{"compound": "GaF3(01-12) with one added GaF3 unit", "system": "added Ga atom (originally bonded to 6 F) carrying 1 Br (the surface has 1 F fewer), 2.01 nm² cell", "method": "r²SCAN+rVV10", "Bader charge of the Ga atom [e]": 1.96, "outward displacement of the Ga atom [Å]": 0.10, "length of the Ga atom's shortest bond to the surface [Å]": 1.92, "number of the Ga atom's remaining bonds to the surface": 4}
{"compound": "Ge4SeS3", "space_group": "P-1", "system": "Ga(Ge), an ordered alloy, on the 2i site with 3 S neighbours at a mean 2.44 Å", "method": "r²SCAN+rVV10", "Bader charge of the Ga atom (defect charge +1) [e]": 1.10, "Bader charge of the Ga atom (defect charge 0) [e]": 0.88, "Bader charge of the Ga atom (defect charge -1) [e]": 0.63}